Computed values

ZrSiO₄ (zirconium silicate), Cᵢ migration, zircon-type, q = +4 by RPA+ on HSE06's orbitals (remark: this method missed its lab check) → barrier height for migration in the [0 0 1] direction 2.23 eV